First-principles data

single Zr adatom on the Mg(0001) surface by r²SCAN+rVV10 → nearest-neighbor Mg distance at the lowest-energy site 2.69 Å, height h at the preferred adsorption site, above the top atom of the clean surface 1.87 Å, magnitude of the adatom's Hirshfeld magnetic moment (spin only) at the lowest-energy site 2.24 Bohr magnetons